DFT results

N occupying the oxygen site in underdense a-InGaZnO$_{4}$ (ρ = 5.53 g cm⁻³), at an O site with original bond lengths of 1.84 and 1.87 Å (Zn–O) and 2.11 Å (In–O) by HSE06 (relaxed in HSE06) (remark: a learned potential made the glass; not checked against measurements, and a related check on crystals missed; the RPA puts such levels lower in energy; one site in one model; may include the glass's own relaxation; the glass itself moved as HSE06 relaxed it) => transition level (-1/+1) below E$_{c}$ 0.74 eV